First-principles data

crystal & space group & functional & result \\
\hline
KNa3Sr2Te2I4 & C2/m & r2SCAN+rVV10 & energy separation to the next conduction band at the CBM 0.13 eV; minimum splitting between the top two valence bands near the VBM 0.00 eV; hole effective mass in the lightest direction 0.39 m0; highest hole effective mass in any crystal direction 40.5 m0; splitting between the spin-up and spin-down valence band maxima 0.00 eV; splitting between the top two valence bands at the VBM 0.26 eV \\
TiGaGe & P4/nmm, tetragonal & DFT (r2SCAN) & volumetric mass density 6.28 g/cc; formation energy with respect to competing phases 66 meV atom⁻¹; E$_{coh}$ per atom 4.21 eV/atom; electronic density of states at the Fermi level N(E$_{F}$) 0.49 per eV per atom \\